Calculated properties

crystal; case; functional; remark; initial-state O 1s binding-energy shift (relative to its element's mean in the defect-free film) [eV]; initial-state O 1s binding-energy shift (relative to the same atom without the defect) [eV]
a-GaZnO (Ga:Zn = 5:1); "O atom (bonded to 3 Ga; 1.85 Å from the defect) at an O vacancy (charge +2; the missing O was bonded to 3 Ga; nearest metals Ga at 1.8 Å, Ga at 1.9 Å, Ga at 2.6 Å, Ga at 3.2 Å and Ga at 3.3 Å)"; r2SCAN; "not checked against measurements; a learned potential made the glass; includes a lasting rearrangement of the glass; without the cell's charged background, about 0.2 eV higher per unit of positive charge; with the core hole its sign may differ"; 0.02; -0.10